{"compound": "CdSnO3 (cadmium metastannate)", "space_group": "P2_1/m", "system": "In-on-Sn substitution (In_Sn), 1 of 6 replaced", "method": "r2SCAN0", "calculated gap between filled and empty levels [eV]": 1.627, "net spin moment of the cell [μB]": 1, "largest spin moment on one atom [μB]": 0.696}
{"compound": "Hf2Co12Si7", "space_group": "P-6", "system": "neutral Hf vacancy (V_Hf) (18-fold site), 42-atom simulation cell", "method": "LDA", "remark": "doubtful: the moment doesn't fit the electron count, so bands are partly filled on this k-mesh", "calculated gap between filled and empty levels [eV]": 0.000}
{"compound": "HfSnPtS6", "space_group": "P3m1", "system": "Pb substituting for Sn, 1 in 4", "method": "rVV10", "calculated gap between filled and empty levels [eV]": 0.000}
{"compound": "Sb4Te3", "space_group": "R-3m", "system": "Ag-on-Sb substitution (Ag_Sb) (3-fold site), 1 of 16 replaced", "method": "PBEsol", "calculated gap between filled and empty levels [eV]": 0.000}
{"compound": "orthorhombic MgGeN2", "space_group": "Pna21", "system": "Mn substituting for Ge, 1 in 8", "method": "DD-r2SCANH", "calculated gap between filled and empty levels [eV]": 2.377, "net spin moment of the cell [μB]": 3, "largest spin moment on one atom [μB]": 2.983}
{"compound": "Ga2PAs", "space_group": "P21/m", "system": "neutral P vacancy, 32-atom cell", "method": "PBEsol+D3", "calculated gap between filled and empty levels [eV]": 0.000}
{"compound": "tetragonal lanthanum orthoniobate", "system": "Re-on-Nb substitution (Re_Nb), 1 of 8 replaced", "method": "HSE06", "calculated gap between filled and empty levels [eV]": 2.437, "net spin moment of the cell [μB]": 2, "largest spin moment on one atom [μB]": 0.977}
{"compound": "Ge2Sb4S3Te5", "space_group": "Cm", "system": "neutral S-on-Sb antisite (S_Sb) (next to 3 S and 3 Te), 42-atom simulation cell", "method": "HSE06", "calculated gap between filled and empty levels [eV]": 0.000}